DFT results

Crystal & Symmetry & Case & Method & Si K-edge XANES first-peak cross section (full core hole) [Mb] \\
\hline
Hf2Mn3SiH3 & R3m & element: Si, hole: whole & r2SCAN, with a whole hole & 0.290 \\